Task: estimate the RPBE result for a single additional Al atom in NiSi2 in Fm-3m, no. 225 (occupying a Si site after displacing its Si atom) (remark: not checked against measurements; a lower pair with a displaced host atom isn't counted; the real crystal may never be dilute in its defects).
Answer: E_f − E_f,min for Al sites, Ni-rich limit bounded by zero native defect formation energy 3.66 eV, E_f − E_f,min for Al sites, Si-rich limit bounded by zero native defect formation energy 3.00 eV and defect formation energy relative to the lowest-energy Al site, with chemical potentials halfway between their extremes 3.33 eV